## Ag4Au4Pd [I4/mmm, #139]
AM05 results
remark: doubtful: it includes the strain energy of another functional's geometry
enthalpy of formation: -0.06 eV per atom